Computed values

Calculations on ScY2GaN4 (R-3m) with GGA-PBE yield a hole mass (harmonic mean over directions) of 0.573 m_e.